{"formula": "(110) surface of GaP, otherwise clean", "case": "reaction AsH2C(CH3)3(g) + Cl* → AsHC(CH3)3* + HCl(g) (exchange with a surface group; the molecule's H atom bonds to the surface group's Cl atom, and the rest of the molecule stays on the surface) at a surface Ga atom, next to one H-capped P atom, supercell area 1.25 nm²", "xc": "r²SCAN+rVV10", "remark": "not checked against measurements; no saddle was found", "transition-state energy above the adsorbed reactants [eV]": 1.90}
{"formula": "amorphous In-Ga-Zn oxide (In:Ga:Zn = 10:1:1)", "case": "O atom (neighbours In at 2.08 Å (which has 5 O), In at 2.22 Å (5 O), In at 2.25 Å (5 O), In at 2.36 Å (6 O)), defect-free, quenched sample 5, 1 eV broadening, energy scale calibrated to ZnO's measured peak", "xc": "LAK with a full core hole on r²SCAN geometries", "remark": "not checked against measurements; a learned potential made the glass", "O K-edge absorption cross section at the 1st of 3 peaks [Mb]": 1.12, "X-ray absorption cross-section σ at the 2nd of 3 O K-edge peaks [Mb]": 0.79, "O K-edge NEXAFS cross section at the 3rd of 3 maxima [Mb]": 0.55}
{"formula": "gaseous Ru(CO)(tBu-dad)⁺", "case": "doublet, rearranged, cation of: carbonyl(1,4-di-tert-butyl-1,4-diazabutadiene)ruthenium", "xc": "ωB97X-D3(BJ)", "minimum interatomic separation between Ru and C [angstrom]": 1.923, "minimum interatomic separation between Ru and N [angstrom]": 2.008}
{"formula": "B1 magnesium monoxide", "case": "Ga–vacancy defect pair (GaMg–VMg), charge 0, spin 1/2, about Cs symmetry, nucleus: Ga with 6 O at 1.95 to 2.13 Å, part of the defect, 4.6 Å from the atom with the most spin", "xc": "DFT-HSE06", "remark": "HSE06, which gave the structure, may spread the hole too far", "e²qQ/h for ⁶⁹Ga [MHz]": -8.60, "η_EFG": 0.40, "site spin magnetisation (Voronoi-cell integration) [electrons]": 0.000}
{"formula": "EtSH adsorbed on bare monoclinic ZrO2(001)", "case": "coverage 0.93 per nm², reacted: split into C2H5S (on Zr) and H (on O), 1 S-H bond opened", "xc": "rev-vdW-DF2//r²SCAN+rVV10", "remark": "not checked against measurements; the surface is metastable, as it has a lower form; other products may be lower", "reactive adsorption energy relative to the gas-phase molecule (negative = exothermic) [eV]": -1.73}
{"formula": "MoCp2Cl2 adsorbed on Mo(110) precovered with 3.4 C2H5 per nm²", "case": "1.75 nm² cell", "xc": "rev-vdW-DF2", "remark": "an adsorbed state may be short-lived; it may split as it lands", "total net Bader charge summed over the adsorbate atoms [e]": -1.62, "adsorption-induced work function change [eV]": 0.37, "upper end of the adsorbate's harmonic vibrational spectrum [cm⁻¹]": 3156}
{"formula": "RuF adsorbed on Al/Ru-terminated RuAl(110)", "xc": "rev-vdW-DF2", "shortest Ru_ads–Ru_surf distance [angstrom]": 2.33, "nearest surface Al distance from adsorbate Ru [angstrom]": 2.65, "d_Ru–F of the adsorbed species [angstrom]": 1.88}
{"formula": "amorphous Ga-Zn oxide (Ga:Zn = 5:1)", "case": "Ga atom (with a share of the trapped electrons; neighbours O at 1.84, 1.89 and 1.92 Å; nearest metal Ga at 2.45 Å; 1.56 Å from the defect) at an O vacancy (charge 0; the missing O was bonded to 2 Ga and 1 Zn; nearest metals Ga at 1.6 Å, Ga at 1.6 Å, Zn at 2.3 Å, Ga at 2.9 Å and Ga at 3.2 Å)", "xc": "DFT-r2SCAN", "remark": "not checked against measurements; a learned potential made the glass; with the core hole its sign may differ", "Ga 1s binding energy shift without final-state effects, relative to the Ga average in the defect-free film [eV]": 0.14, "Ga 1s BE shift (initial state only, same atom, defective minus pristine) [eV]": 0.09}
{"formula": "gaseous SiF(OH)2", "case": "name: fluorodihydroxosilicon", "xc": "binary-encounter-Bethe (BEB) theory on G0W0 levels//ωB97X-D3(BJ)", "remark": "not checked against measurements", "total electron ionization cross section at 10 eV [Å²]": 0.0635, "total electron ionization cross section at 12 eV [Å²]": 0.220, "total electron ionization cross section at 15 eV [Å²]": 0.624, "total electron ionization cross section at 20 eV [Å²]": 1.96, "total electron ionization cross section at 30 eV [Å²]": 4.36, "total electron ionization cross section at 50 eV [Å²]": 6.70}
{"formula": "gaseous TiCl3(OSiH3)", "case": "name: trichloro(siloxo)titanium", "xc": "G0W0@ωB97X-D3(BJ)//ωB97X-D3(BJ)", "remark": "not checked against measurements", "binding energy of occupied level 1, counted from the highest, with levels of like energy grouped [eV]": 11.6, "binding energy of occupied level 2, counted from the highest, with levels of like energy grouped [eV]": 11.8, "binding energy of occupied level 3, counted from the highest, with levels of like energy grouped [eV]": 12.6, "binding energy of occupied level 4, counted from the highest, with levels of like energy grouped [eV]": 12.9, "binding energy of occupied level 5, counted from the highest, with levels of like energy grouped [eV]": 13.2, "binding energy of occupied level 6, counted from the highest, with levels of like energy grouped [eV]": 13.6}
{"formula": "gaseous LuMe", "case": "name: methyllutetium", "xc": "binary-encounter-Bethe (BEB) theory on G0W0 levels//ωB97X-D3(BJ)", "remark": "not checked against measurements", "total electron ionization cross section at 8 eV [Å²]": 0.681, "total electron ionization cross section at 10 eV [Å²]": 1.54, "total electron ionization cross section at 12 eV [Å²]": 2.45, "total electron ionization cross section at 15 eV [Å²]": 3.75, "total electron ionization cross section at 20 eV [Å²]": 5.62, "total electron ionization cross section at 30 eV [Å²]": 7.82}
{"formula": "gaseous GeMe3I", "case": "name: iodotrimethylgermane", "xc": "binary-encounter-Bethe (BEB) theory on G0W0 levels//ωB97X-D3(BJ)", "remark": "not checked against measurements", "peak position of the electron-impact ionization cross section [eV]": 62}
{"formula": "NO* dissociation to N* and O* on the Pt(111) surface", "xc": "RPBE//rev-vdW-DF2", "activation barrier relative to the adsorbed reactant [eV]": 2.31}
{"formula": "hexagonal La2O3", "sg": "P-3m1", "case": "F on O's site next to Zr on La's site, in its lowest form at each charge", "xc": "DFT-HSE06", "remark": "not checked against measurements", "change in defect formation energy at -1.5% volumetric strain under hydrostatic deformation, charge state 0 [meV]": -2, "change in defect formation energy at +1.5% volumetric strain under hydrostatic deformation, charge state 0 [meV]": -17, "ΔE_form (+2% biaxial strain, (001) plane, q = 0) [meV]": -103, "formation enthalpy change of the defect in charge state 0 with uniaxial loading along [100] to -1% strain, preferred orientation [meV]": -32, "formation enthalpy change of the defect in charge state 0 with uniaxial loading along [100] to +1% strain, preferred orientation [meV]": -52}
{"formula": "α-cristobalite SiO2(101) with 4.9 single silanols per nm²", "case": "band of the O-H stretch of weakly hydrogen-bonded OH bonded to Si (one mode per cell) at the reacting site after the step O-H* + Mo(NMe2)4 → O-Mo(NMe2)3* + HNMe2, 1.6 nm² cell", "xc": "DFT-PBEsol", "remark": "not checked against measurements; the product may have lower forms", "IIR per cell (E ⊥ surface) [km/mol]": 0.2}
{"formula": "Ta5N6 (tantalum nitride)", "sg": "P63/mcm, hexagonal", "case": "interstitial H (H_i), ground-state configuration, H in 1-fold N coordination, matrix N forced out of lattice positions, gaseous H2 as hydrogen reservoir", "xc": "DFT-r2SCAN", "remark": "not checked against measurements; the real crystal is probably full of vacancies, unlike this ideal one", "energy of solution ΔE_sol (ZPE not included) [eV]": 0.61, "heat of solution with zero-point correction [eV]": 0.81}